DFT results

Compound & Symmetry & Functional & Result & experiment \\
\hline
Sc2RuZn & Fm-3m & r²SCAN & mean atomic volume 17.2 Å³ per atom & - \\
Mg$_2$CaI$_3$Br$_3$ & P31m, #157 & r2SCAN+rVV10 & mean atomic volume 32.3 Å³ per atom & - \\
Li6MgBr6Cl2 & R3m & r²SCAN & formation energy per atom -1.81 eV per atom & - \\
Ba$_3$NaS$_3$Cl & R3m, #160 & r²SCAN & net magnetic moment μ 0.00 Bohr magnetons per atom & - \\
yttrium dititanate & P2$_1$, #4 & HSE & calculated E$_{gap}$ 4.74 eV & - \\
In$_2$PbS$_4$ & Pnma, #62 & r2SCAN+rVV10 & calculated smallest valence-to-conduction band separation at the same k-point 2.08 eV & - \\
Sc2(CN2)3 & R-3c & r²SCAN & crystal density 2.35 g/cm^3; E$_{hull}$ (compound itself excluded from the hull) -66 meV atom⁻¹; cohesive energy per atom 6.29 eV per atom & - \\
sodium tantalate & R3c, #161 & r²SCAN & crystal density 7.07 g/cm^3; E$_{hull}$ (compound itself excluded from the hull) -54 meV atom⁻¹; cohesive energy per atom 6.41 eV per atom & NaTaO3 (perovskite type, Pnma): density 7.119 g/cm³ (X-ray cell volume) \\